We ran HSEsol on a nanosheet of TaCrSe₄ (uniaxial Δa/a0 = +1.6%, with a the shortest lattice vector) (remark: doubtful: this k-mesh is coarse for a metal) and found that its work function Φ is 5.5 eV.
We ran DFT (PBEsol) on a nanosheet of WHfSe₄ (remark: doubtful) and found that its work function Φ is 4.9 eV.
When a sheet of ZnIn2S4 (+3% uniaxial strain along a shortest lattice vector) is calculated with DFT (PBE) (remark: doubtful), the work function Φ is 6.7 eV.
When a nanosheet of MoNbSe₂Te₂ (biaxially strained in plane by +3%) is calculated with DFT-LDA (remark: doubtful), the work function Φ is 5.1 eV.
When a sheet of NbWSe3S (+3.2% biaxial strain in its plane) is calculated with DFT (PBE), the work function Φ is 5.5 eV.
When a nanosheet of TaS₂ (biaxially strained in plane by +4%) is calculated with WC, the work function Φ is 5.1 eV.
We ran DFT-LDA on a sheet of SnMoSe4 and found that its work function Φ is 5.5 eV.
When a nanosheet of SnHfSe₄ is calculated with DFT-LDA, the work function Φ is 6.0 eV.